{"formula": "Ni₂Bi₂S₅", "sg": "Cmc2₁, no. 36", "xc": "r2SCAN+rVV10", "theoretical density [g cm⁻³]": 6.50, "energy above the convex hull of competing phases [meV atom⁻¹]": 68, "E_coh [eV per atom]": 3.78}
{"formula": "MgAl2TiO6", "sg": "R-3", "xc": "r2SCAN+rVV10", "theoretical density [g cm⁻³]": 3.97, "energy above the convex hull of competing phases [meV atom⁻¹]": 35, "E_coh [eV per atom]": 6.43}
{"formula": "MgRu3Sb3", "sg": "P21/c", "xc": "r2SCAN+rVV10", "theoretical density [g cm⁻³]": 8.75, "energy above the convex hull of competing phases [meV atom⁻¹]": 109, "E_coh [eV per atom]": 4.49, "DOS at the Fermi level [per eV per atom]": 0.65}
{"formula": "W6Ge", "sg": "C2/m", "xc": "r2SCAN", "theoretical density [g cm⁻³]": 16.80, "energy above the convex hull of competing phases [meV atom⁻¹]": 95, "E_coh [eV per atom]": 7.29, "DOS at the Fermi level [per eV per atom]": 0.36}
{"formula": "Ir₂FeB", "sg": "P6̄m2, no. 187", "xc": "r2SCAN", "theoretical density [g cm⁻³]": 15.53, "energy above the convex hull of competing phases [meV atom⁻¹]": 66, "E_coh [eV per atom]": 6.45, "DOS at the Fermi level [per eV per atom]": 0.37}
{"formula": "ReW₂CrSrNa₃O₁₂", "sg": "P1, no. 1", "xc": "r2SCAN+U", "theoretical density [g cm⁻³]": 6.91, "energy above the convex hull of competing phases [meV atom⁻¹]": 50}
{"formula": "AuNi₂Fe", "sg": "P4/mmm, no. 123", "xc": "r2SCAN", "theoretical density [g cm⁻³]": 12.09, "energy above the convex hull of competing phases [meV atom⁻¹]": 111, "E_coh [eV per atom]": 4.33, "DOS at the Fermi level [per eV per atom]": 0.61}
{"formula": "ditantalum pentoxide", "sg": "C2/m, no. 12", "xc": "r2SCAN", "theoretical density [g cm⁻³]": 7.59, "E_coh [eV per atom]": 7.38, "lab value": "Ta2O5 (rhombic): density = 8.2 g/cm³, cohesive energy = 7.1745 eV per atom (0 K)"}